DFT results

Crystal	Case	Method	Shortest interfacial Zr-Cu bond, adsorbate Zr to substrate Cu [Å]
Zr(NMe2)4 (TDMAZ) adsorbed on the pristine Cu(100) surface	coverage 0.99 per nm², intact	rev-vdW-DF2	2.94